{"compound": "bulk fcc Cu without defects", "system": "uniaxial tension normal to (771) at 0 K, lateral lattice fixed, no shear, minimal cell (slip suppressed)", "method": "PBEsol", "remark": "not checked against measurements", "peak normal stress σ_max in an ab initio tensile test [GPa]": 23.0}
{"compound": "wolfram", "space_group": "Im-3m", "system": "ordered alloy with Sb substituting for 1 of 16 W atoms, uncharged W15Sb ordered cell, symmetry Pm-3m, pulled along [100] under uniaxial stress", "method": "r²SCAN", "remark": "not checked against measurements; earlier instabilities weren't tested", "ideal strength in tension (first peak of the true stress vs. strain curve) [GPa]": 25.1, "ε_eng at peak tensile stress [%]": 15, "change in ideal tensile strength relative to the pure host [%]": -22.3}